DFT results

## aqueous oxidation of the Si-Sb bond of SiH2(OH)-SbH2 (a cluster model of antimony-doped silicon) by peracetic acid, 3 further explicit waters, etchant at 1 mol/L, multistep oxidation
ωB97M-V/SMD//B3LYP-D4 results
remark: this method missed its lab check; the change with temperature is unreliable
log10 k (Eyring, per bond, k in s⁻¹, 80 °C, 1 M etchant): -1.4